{"compound": "BiSe2 (bismuth diselenide)", "space_group": "C2/m, #12", "method": "r2SCAN+rVV10 shifted to the HSE06 gap", "static index of refraction (electronic only)": 3.88, "electronic dielectric constant": 15.0, "index of refraction n for 589 nm light": 4.58, "Δn(λ → ∞)": 0.390, "birefringence Δn at 589 nm": 0.482, "direct absorption onset at α = 1 μm⁻¹ [eV]": 0.89}
{"compound": "PbNa6Br8", "space_group": "Fm-3m, #225", "method": "r2SCAN+rVV10 shifted to the HSE06 gap", "static index of refraction (electronic only)": 1.82, "electronic dielectric constant": 3.32, "index of refraction n for 589 nm light": 1.87, "Abbe value": 24, "direct absorption onset at α = 1 μm⁻¹ [eV]": 4.73, "calculated onset energy in excess of the band gap Eg [eV]": 0.20}